Calculated properties

Formula; Space group; System; Functional; Remark; Result; measured
C54-TiSi2; -; (001)-oriented surface, film thickness 6.4 Å; DFT (PBE); -; DOS within ~0.2 eV of E_F 0.938 states/eV per atom; -
Co; Fd-3m; (111)-oriented surface, film thickness 13.2 Å; DFT (PBE); -; "DOS within ~0.2 eV of E_F 1.206 states/eV per atom; electron spin polarization in an energy window around E_F -72.10 %; maximum local spin moment 1.829 Bohr magnetons"; -
IrO2; Pa-3; (110)-oriented surface, film thickness 8.6 Å; r2SCAN+D3(BJ)-ATM; -; DOS within ~0.2 eV of E_F 0.645 states/eV per atom; -
TaGa3; -; (100) film, about 10 Å thick, with Pd for the outermost Ga; DFT (PBE); -; DOS within ~0.2 eV of E_F 0.724 states/eV per atom; -
face-centered cubic Au; -; (110)-oriented surface, film thickness 4.3 Å; DFT (PBE); -; DOS within ~0.2 eV of E_F 0.387 states/eV per atom; -
Ni4InSb; P-6m2; -; DFT-LDA; -; DOS within ~0.2 eV of E_F 0.611 states/eV per atom; -
Mo2Fe; Fmmm; (001)-oriented surface, film thickness 12.9 Å; DFT (PBE); doubtful; "DOS within ~0.2 eV of E_F 0.911 states/eV per atom; maximum local spin moment 2.230 Bohr magnetons"; -
L12 La3In; Pm-3m; -; DFT (r2SCAN); -; "DOS within ~0.2 eV of E_F 1.287 states/eV per atom; mean Fermi velocity ⟨v_F⟩ 3.097 10⁵ m/s"; -
PtNiCuAl2; P3m1; (11-20) surface, 8.1 Å film; DFT (PBEsol); -; DOS within ~0.2 eV of E_F 0.535 states/eV per atom; -
α-WSi2; -; (001)-oriented surface, film thickness 3.9 Å; DFT (PBE); -; DOS within ~0.2 eV of E_F 1.070 states/eV per atom; -
NiCu; P-6m2; (11-20)-oriented surface, film thickness 4.9 Å; DFT (r2SCAN); -; "DOS within ~0.2 eV of E_F 0.771 states/eV per atom; electron spin polarization in an energy window around E_F -55.60 %; maximum local spin moment 0.764 Bohr magnetons"; -
Cu3Al; P2_1/m; (010)-oriented surface, film thickness 5.4 Å; PBE+D3; doubtful; DOS within ~0.2 eV of E_F 0.311 states/eV per atom; -
PdPt; P4/nmm; (100)-oriented surface, film thickness 6.9 Å; DFT (PBE); -; DOS within ~0.2 eV of E_F 1.874 states/eV per atom; -
RuNi; P4/mmm; -; DFT (r2SCAN); -; "DOS within ~0.2 eV of E_F 1.217 states/eV per atom; mean Fermi velocity ⟨v_F⟩ 4.101 10⁵ m/s"; -
HfSe; P-6m2; (11-20)-oriented surface, film thickness 8.7 Å; DFT (PBEsol); -; DOS within ~0.2 eV of E_F 0.652 states/eV per atom; -
AlCo; P-6m2; (11-20)-oriented surface, film thickness 4.1 Å; DFT (PBE); -; "DOS within ~0.2 eV of E_F 1.296 states/eV per atom; electron spin polarization in an energy window around E_F -51.32 %; maximum local spin moment 1.190 Bohr magnetons"; -
hexagonal FeGe; P6/mmm; -; DFT (PBE); -; "DOS within ~0.2 eV of E_F 0.765 states/eV per atom; electron spin polarization in an energy window around E_F -45.39 %; maximum local spin moment 1.443 Bohr magnetons"; ordered moment 1.7 μB (hexagonal, for Fe, neutron diffraction)
Hf2CH; R-3m; (10-10)-oriented surface, film thickness 4.7 Å; DFT-LDA; -; DOS within ~0.2 eV of E_F 0.650 states/eV per atom; -
GaSb; P4/mmm; -; DFT (PBE); -; DOS within ~0.2 eV of E_F 0.414 states/eV per atom; -
VFe; -; (110) film, approx. thickness 10 Å, Co instead of the outermost V; DFT (PBE); doubtful; "DOS within ~0.2 eV of E_F 1.131 states/eV per atom; electron spin polarization in an energy window around E_F -15.98 %; maximum local spin moment 2.535 Bohr magnetons"; -
NaFeAs; P4/nmm; (100)-oriented surface, film thickness 7.7 Å; DFT (PBEsol); doubtful; DOS within ~0.2 eV of E_F 1.202 states/eV per atom; -
CdI2-type TiTe2; -; -; DFT (r2SCAN); -; "DOS within ~0.2 eV of E_F 0.419 states/eV per atom; mean Fermi velocity ⟨v_F⟩ 4.051 10⁵ m/s"; -
RhPd2; -; (0001) film, about 14 Å thick ({111} on the underlying cubic axes); DFT (PBEsol); -; DOS within ~0.2 eV of E_F 2.148 states/eV per atom; -
ZrTiSi2; P2_1/m; (100)-oriented surface, film thickness 15.4 Å; DFT (PBEsol); -; DOS within ~0.2 eV of E_F 0.523 states/eV per atom; -